DFT results

Q: What does r2SCAN meta-GGA give for an O atom (bonded to 1 In, 2 Ga and 1 Zn at 1.89 to 2.18 Å) in amorphous-phase InGaZnO4 (pristine, quenched model 6) (remark: such values missed their lab check; a learned potential made the glass)?
A: The ¹⁷O C_Q is 2.21 MHz and the asymmetry parameter η of the electric field gradient tensor is 0.58.